Calculated properties

Compound & Space group & Case & Theory & Remark & E_vac − E_F [eV] \\
\hline
Be2Ru (10-10) surface & P63/mmc & slab thickness = 3.7 Å & r²SCAN+SOC & - & 4.61 \\
SrMg4Ga2 (1 0 0) surface & Cmmm & slab thickness = 11.3 Å & r²SCAN+SOC & - & 3.73 \\
Sb3Te2Se2 (0 0 1) surface & C2/m & slab thickness = 14.3 Å & r²SCAN+D3(BJ)-ATM & - & 4.11 \\
AuBi2F12 & P-1 & atomically thin sheet, 2L & r²SCAN+D3(BJ) & doubtful: the cells may differ in a second way, such as a distortion that only some of them made, so their differences needn't come from the stated change & 9.37 \\
PtCu6 (10-11) surface & R-3m & slab thickness = 3.5 Å & PBEsol & - & 4.63 \\
Pd7Ag6 (10-11) surface & R-3m & slab thickness = 8.8 Å & r2SCAN & - & 4.52 \\
ScV2B6 & P6/mmm & (10-10) surface, 9.1 Å film & MVS & - & 5.59 \\
TiSi (0 1 0) surface & Cmcm & slab thickness = 4.7 Å & LDA & - & 3.92 \\
Ti2Pd2InBi (1 1 0) surface & I-42d & slab thickness = 8.8 Å & PBEsol & - & 4.11 \\
IrGeP (0 1 0) surface & Pmn21 & slab thickness = 10.8 Å & r2SCAN & doubtful & 4.52 \\
Sc4PtCu2Al (11-20) surface & R-3m & slab thickness = 11.5 Å & r²SCAN+SOC & - & 3.69 \\
ScTiSi & - & (001)-cut slab, roughly 7 angstroms thick, using the ordered phase's crystallographic axes, outermost scandium atoms replaced by yttrium & r2SCAN & - & 2.54 \\
Ag3In2Sn2 (1 1 0) surface & C2/m & slab thickness = 9.0 Å & r²SCAN+SOC & - & 4.31 \\
Ca2Rh2Sb (0 1 0) surface & C2/c & slab thickness = 11.3 Å & r2SCAN & - & 3.43 \\
Ca2Cu3 (10-10) surface & P-3m1 & slab thickness = 10.6 Å & PBEsol & - & 3.17 \\
Ni2CuSn4 & R-3m & (0001) surface, 8.6 Å film & r2SCAN & - & 4.23 \\